First-principles data

C₆N₆O₃ (space group #4), (001)-plane biaxial strain: +1.5% by PBEsol+D3 (remark: doubtful) => hole mass (harmonic mean over directions) 5.359 m_e
Cr5Al2C3 (space group R-3m) by DFT-PBEsol => energy of formation -0.17 eV/atom
Pb3Hg3S2Se4 (space group Cm) by DFT (LDA) => hole mass (harmonic mean over directions) 0.520 m_e
Ga₃Al₂AsNP₃ (space group #20), (001)-plane biaxial strain: +1.5% by DFT (r2SCAN) => volume 18.7 Å³/atom